Simulation summary

Q: What does r2SCAN give for Co substituting for Si at the Σ3 (112)[1-10] symmetric tilt grain boundary in fluorite CoSi2 (2.89 solute atoms per nm²) (remark: the functionals differ on the solute's moment)?
A: The magnetic moment at the Co solute site is 1.40 Bohr magnetons.

Q: What does r2SCAN give for Σ3 (111)[1-10] symmetric tilt grain boundary of CsCl-structured RuAl with substitutional Co on Ru sites (GB solute coverage = 3.24 atoms nm⁻²) (remark: the functionals differ on the solute's moment)?
A: The magnetic moment at the Co solute site is 1.11 Bohr magnetons.

Task: estimate the LDA result for Co-decorated Σ5 (210)[001] symmetric tilt GB in face-centred cubic Cu (dopant on Cu site, 1.17 dopant atoms/nm²) (remark: the solute's site lies off the boundary plane).
Answer: magnetic moment at the Co solute site 1.21 Bohr magnetons

Task: estimate the PBEsol result for the Co-on-Ni substitutional defect at a CsCl-type NiAl Σ5 (310)[001] symmetric tilt CSL boundary (GB solute coverage = 3.86 atoms nm⁻²) (remark: the solute's site lies off the boundary plane; the functionals differ on the solute's moment).
Answer: magnetic moment at the Co solute site 0.24 Bohr magnetons

Task: estimate the r2SCAN result for Co segregated to the Σ7 (21-30)[0001] symmetric tilt GB in hexagonal close-packed Ru (dopant on Ru site, 1.64 dopant atoms/nm²) (remark: the functionals differ on the solute's moment).
Answer: magnetic moment at the Co solute site 1.69 Bohr magnetons

Task: estimate the PBEsol result for the cobalt-containing Σ = 7 (321)[-111] symmetrical tilt boundary in body-centred cubic W (dopant on W site, 2.66 dopant atoms/nm²) (remark: the functionals differ on the solute's moment).
Answer: magnetic moment at the Co solute site 0.00 Bohr magnetons

Task: estimate the LDA result for cobalt at a Σ5 (001) twist grain boundary in face-centered cubic rhodium (dopant on Rh site, 1.38 dopant atoms/nm²).
Answer: magnetic moment at the Co solute site 1.45 Bohr magnetons

Task: estimate the PBEsol result for Co at the [1-10]-tilt Σ11 (113) symmetric grain boundary in fcc Ir (dopant on Ir site, 8.16 dopant atoms/nm²).
Answer: magnetic moment at the Co solute site 1.42 Bohr magnetons

Q: What does PBEsol give for Co substituting for Si at the (112)[1-10] symmetric tilt grain boundary in C11b MoSi2 (1.22 solute atoms per nm²) (remark: the functionals differ on the solute's moment)?
A: The magnetic moment at the Co solute site is 0.47 Bohr magnetons.